Task: estimate the HSE06 result for MoSi2-type Ti2Pd(101) (11.8 Å thick).
Answer: density of electronic states g(E) within roughly 0.2 eV on either side of the Fermi level 0.645 states/eV per atom

Task: estimate the LDA result for Ba5Ga2Bi5(110) (C2/m) (13.4 Å thick).
Answer: density of electronic states g(E) within roughly 0.2 eV on either side of the Fermi level 0.392 states/eV per atom

Task: estimate the rMS-RPBEl result for rock-salt thorium monocarbide(001) (7.9 Å thick).
Answer: density of electronic states g(E) within roughly 0.2 eV on either side of the Fermi level 0.375 states/eV per atom

Q: What does HSE06 give for Mg5Sc4(110) (I4/mmm) (13.3 Å thick)?
A: The density of electronic states g(E) within roughly 0.2 eV on either side of the Fermi level is 0.795 states/eV per atom.

Task: estimate the r²SCAN result for the (110) surface of Ni (Fm-3m) (4.9 Å film).
Answer: density of electronic states g(E) within roughly 0.2 eV on either side of the Fermi level 1.002 states/eV per atom, DOS spin polarization near EF -66.71 % and largest atomic spin magnetic moment 0.879 μ_B

Q: What does HSE06 give for a (010) film of Sc3As2S (about 8 Å thick, with Al for the outermost Sc)?
A: The density of electronic states g(E) within roughly 0.2 eV on either side of the Fermi level is 0.142 states/eV per atom.

Q: What does r²SCAN give for the (001) surface of Ta2Nb9 (C2/m) (18.6 Å film)?
A: The density of electronic states g(E) within roughly 0.2 eV on either side of the Fermi level is 1.309 states/eV per atom.

Q: What does HSEsol give for Zr3In (P63/mmc)?
A: The density of electronic states g(E) within roughly 0.2 eV on either side of the Fermi level is 0.647 states/eV per atom.

Task: estimate the PBEsol result for CaLaPdAu(110) (F-43m) (12.7 Å thick) (remark: doubtful).
Answer: density of electronic states g(E) within roughly 0.2 eV on either side of the Fermi level 0.736 states/eV per atom

Q: What does HSE06 give for Fe6Ga2Al (C2/m)?
A: The density of electronic states g(E) within roughly 0.2 eV on either side of the Fermi level is 0.225 states/eV per atom, the DOS spin polarization near EF is -16.65 % and the largest atomic spin magnetic moment is 2.919 μ_B.

Q: What does PBEsol give for W2IrRh(110) (P4/mmm) (5.8 Å thick)?
A: The density of electronic states g(E) within roughly 0.2 eV on either side of the Fermi level is 0.922 states/eV per atom.

Task: estimate the rev-vdW-DF2 result for Ti2ZnSn (I4/mmm).
Answer: density of electronic states g(E) within roughly 0.2 eV on either side of the Fermi level 0.772 states/eV per atom and average Fermi velocity 3.202 10⁵ m/s

Task: estimate the r²SCAN result for the (100) surface of ZrTa2WC4 (I-4m2) (6.7 Å film).
Answer: density of electronic states g(E) within roughly 0.2 eV on either side of the Fermi level 0.335 states/eV per atom

Task: estimate the r²SCAN+SOC result for Hf2TiN (Immm).
Answer: density of electronic states g(E) within roughly 0.2 eV on either side of the Fermi level 0.501 states/eV per atom and average Fermi velocity 3.685 10⁵ m/s

Q: What does r²SCAN give for Y2RhAl4Ge2(101) (I4/mmm) (8.1 Å thick)?
A: The density of electronic states g(E) within roughly 0.2 eV on either side of the Fermi level is 0.568 states/eV per atom.

Task: estimate the r²SCAN+SOC result for MgNbPt2(110) (P4/mmm) (10.1 Å thick).
Answer: density of electronic states g(E) within roughly 0.2 eV on either side of the Fermi level 0.568 states/eV per atom

Q: What does r²SCAN give for Ti2V2CN3 (R-3m)?
A: The density of electronic states g(E) within roughly 0.2 eV on either side of the Fermi level is 0.552 states/eV per atom.

Q: What does r²SCAN give for ZrRuCoGa (F-43m)?
A: The density of electronic states g(E) within roughly 0.2 eV on either side of the Fermi level is 0.100 states/eV per atom.

Task: estimate the HSE06 result for TiWB2(010) (Pmc2_1) (9.0 Å thick).
Answer: density of electronic states g(E) within roughly 0.2 eV on either side of the Fermi level 0.358 states/eV per atom

Task: estimate the WC result for the (001) surface of Ta4In (I4/m) (6.9 Å film).
Answer: density of electronic states g(E) within roughly 0.2 eV on either side of the Fermi level 0.921 states/eV per atom

Task: estimate the MS1 result for HfNi2As2(11-20) (P-3m1) (7.9 Å thick).
Answer: density of electronic states g(E) within roughly 0.2 eV on either side of the Fermi level 0.558 states/eV per atom

Task: estimate the PBEsol result for a film, in (010) orientation, of Ta2NbP (~14 Å thick, indexed on the ordered crystal's axes).
Answer: density of electronic states g(E) within roughly 0.2 eV on either side of the Fermi level 0.697 states/eV per atom

Task: estimate the MS-B86bl result for Ta2NbSi2(100) (P4/mbm) (13.4 Å thick).
Answer: density of electronic states g(E) within roughly 0.2 eV on either side of the Fermi level 0.571 states/eV per atom

Task: estimate the N12 result for BaPdNiZn (R3m).
Answer: density of electronic states g(E) within roughly 0.2 eV on either side of the Fermi level 0.509 states/eV per atom and average Fermi velocity 5.263 10⁵ m/s